We ran r²SCAN on Nb3MoRu2 [Cmmm] (+0.75% biaxial strain in the (001) plane) and found that its longest distance from Nb to its first shell of neighbours is 3.171 Å and its strain normal to the (001) plane is -0.653 %.
We ran HSE12 on trigonal CaLi₂As₂ [P3̄m1] (in the CaCu₂As₂ lattice) and found that its calculated band gap is 0.00 eV.
We ran SevenNet-l3i5 (machine-learned potential) on tetragonal Zr₂WNi [P4/mmm] and found that its volume is 17.7 Å³ per atom.
We ran rSCAN on monoclinic Ba₃Mg₂CdO₆ [C2] (remark: doubtful: it includes the strain energy of another functional's geometry) and found that its energy of formation is -2.58 eV per atom.
We ran TASK on orthorhombic ordered Hg₀.₂₅Cd₀.₂₅Zn₀.₅Se [Pmm2] and found that its mean electron mass is 0.13 electron masses.
We ran DD-r²SCANH on InGa7Se6S2 [P3m1] (at 2 GPa) and found that its calculated band gap is 1.98 eV.
When rhombohedral ordered AgGa₁.₅Al₁.₅ [R32] is calculated with r²SCAN+SOC, the density of states within about 0.2 eV of the Fermi level is 0.307 states/eV per atom.
When triclinic Mo₈NbW [P1̄] is calculated with PET-OMat-S (machine-learned potential), the lowest optical phonon at the zone centre (negative if imaginary) is 137.3 cm⁻¹.